Simulation summary

α-cristobalite SiO$_{2}$(101) surface with 4.9 single silanol groups per nm², band of the bend of OH bonded to Si (2 modes per cell) at the reacting site after the step O-MoCl4* + SiH4 → O-MoHCl3* + SiH3Cl (earlier: MoCl5 binds at O-H and loses Cl as HCl), lateral cell size 1.6 nm²; rev-vdW-DF2 (remark: such values missed their lab check in r2SCAN+rVV10; the product may have lower forms); ω$_{harm}$ (intensity-weighted mean) 854 cm⁻¹